{"formula": "Zr2Y2N3", "sg": "C2/m, monoclinic", "case": "(001) facet, thickness t = 11.1 Å", "xc": "LDA (VWN)", "N(E) within ~0.2 eV of E_F [states/eV per atom]": 0.707}
{"formula": "Bi2La3Se", "sg": "P-3m1, trigonal", "xc": "hybrid DFT (HSE06)", "N(E) within ~0.2 eV of E_F [states/eV per atom]": 0.294}
{"formula": "Ti6Pb2O", "sg": "P-3m1", "case": "(10-10) surface, 10.3 Å film", "xc": "vdW-DF2", "N(E) within ~0.2 eV of E_F [states/eV per atom]": 1.218}
{"formula": "MoWNbTa", "sg": "F-43m, cubic", "case": "(110) facet, thickness t = 6.8 Å", "xc": "rMS-RPBEl", "N(E) within ~0.2 eV of E_F [states/eV per atom]": 1.023}
{"formula": "InPd2Ti", "sg": "P63/mmc, hexagonal", "case": "(11-20) facet, thickness t = 8.7 Å", "xc": "BEEF-vdW", "N(E) within ~0.2 eV of E_F [states/eV per atom]": 0.810}
{"formula": "LaYBC2", "sg": "I4mm", "case": "(100) surface, 9.4 Å film", "xc": "hybrid DFT (HSE06)", "N(E) within ~0.2 eV of E_F [states/eV per atom]": 0.340}
{"formula": "GaPd2Sr2", "case": "film, in (100) orientation,, thickness: approx. 10 Å, indexing: ordered cell, substitution: Ca for outermost Sr", "xc": "DFT-PBEsol", "N(E) within ~0.2 eV of E_F [states/eV per atom]": 0.528}
{"formula": "Al6Cu7", "sg": "R-3m, rhombohedral", "case": "(10-11) facet, thickness t = 8.3 Å", "xc": "DFT (r2SCAN)", "N(E) within ~0.2 eV of E_F [states/eV per atom]": 0.336}
{"formula": "In4PAs3", "sg": "R-3m, rhombohedral", "case": "(11-20) facet, thickness t = 5.9 Å", "xc": "DFT (LDA)", "N(E) within ~0.2 eV of E_F [states/eV per atom]": 0.812}
{"formula": "Sc3GeTe2", "sg": "C2/c, monoclinic", "case": "(010) facet, thickness t = 6.0 Å", "xc": "DFT (r2SCAN)", "N(E) within ~0.2 eV of E_F [states/eV per atom]": 0.535}
{"formula": "SnTa", "case": "film, in (001) orientation,, approximately 11 Å thick", "xc": "DFT (LDA)", "N(E) within ~0.2 eV of E_F [states/eV per atom]": 0.460}
{"formula": "Sc5GeS4", "sg": "I4/m, tetragonal", "case": "(001) facet, thickness t = 10.4 Å", "xc": "DFT (r2SCAN)", "N(E) within ~0.2 eV of E_F [states/eV per atom]": 0.387}
{"formula": "SnWS4", "sg": "Pmmn, orthorhombic", "case": "free-standing 2D crystal, 1-layer slab", "xc": "optB86b-vdW", "N(E) within ~0.2 eV of E_F [states/eV per atom]": 0.350}
{"formula": "CaLaCo4P4", "sg": "P4/mmm", "case": "(101) surface, 3.5 Å film", "xc": "hybrid DFT (HSE06)", "N(E) within ~0.2 eV of E_F [states/eV per atom]": 0.201, "spin polarisation in the vicinity of the Fermi level [%]": 96.07, "largest atomic spin magnetic moment [μ_B]": 1.419}
{"formula": "NbTi2Ge6", "sg": "C222, orthorhombic", "xc": "hybrid DFT (HSE06)", "N(E) within ~0.2 eV of E_F [states/eV per atom]": 0.275}
{"formula": "Sc3Pt2", "sg": "P-3m1", "xc": "WC", "N(E) within ~0.2 eV of E_F [states/eV per atom]": 0.542}
{"formula": "IrZn2Ge", "sg": "P63/mmc", "case": "(0001) surface, 16.4 Å film", "xc": "hybrid DFT (HSE06)", "N(E) within ~0.2 eV of E_F [states/eV per atom]": 0.158}
{"formula": "GaInZn2Sr", "sg": "I4mm, tetragonal", "xc": "r2SCAN+SOC", "N(E) within ~0.2 eV of E_F [states/eV per atom]": 0.321}
{"formula": "Ni4YSb2", "sg": "P42/mnm, tetragonal", "case": "(100) facet, thickness t = 11.1 Å", "xc": "TASK", "N(E) within ~0.2 eV of E_F [states/eV per atom]": 0.803}
{"formula": "Au4Pd3Y", "sg": "Immm, orthorhombic", "case": "(100) facet, thickness t = 4.0 Å", "xc": "r2SCAN+SOC", "N(E) within ~0.2 eV of E_F [states/eV per atom]": 0.398}
{"formula": "MgTi2Nb", "sg": "P4/mmm", "xc": "hybrid DFT (HSE06)", "N(E) within ~0.2 eV of E_F [states/eV per atom]": 0.902, "average Fermi velocity [10⁵ m/s]": 3.258}
{"formula": "BiScSe", "sg": "P4/nmm, tetragonal", "case": "(110) facet, thickness t = 8.1 Å", "xc": "r2SCAN+SOC", "N(E) within ~0.2 eV of E_F [states/eV per atom]": 0.622}
{"formula": "Ni2InSn2", "case": "(100) film, about 9 Å thick ({100} on the underlying tetragonal axes), with Sb for the outermost Sn", "xc": "DFT (r2SCAN)", "remark": "doubtful", "N(E) within ~0.2 eV of E_F [states/eV per atom]": 0.508}
{"formula": "Ag2Pt", "sg": "P2/m, monoclinic", "case": "(100) facet, thickness t = 20.8 Å", "xc": "hybrid DFT (HSE06)", "N(E) within ~0.2 eV of E_F [states/eV per atom]": 0.305}